Simulation summary

r²SCAN run on bcc Mo symmetric tilt Σ9 (114)/[1-10] GB with Li solute, substituting on the most open Mo site, one solute atom per 0.84 nm² (remark: this method missed its lab check) finished: segregation energy relative to a substitutional site in bulk Mo (negative = favorable segregation) = -0.72 eV